DFT (r2SCAN) gives CeCu2Al5 (space group Immm) a unscreened plasma energy of free electrons of 3.83 eV, a least unscreened plasma energy over polarisations of 3.42 eV, a lowest plasmon of 14.50 eV, a sunlight absorbed by an opaque piece of 38 %, a daylight through a 10 nm film of 13 % and a width of hyperbolic range of 0.00 eV.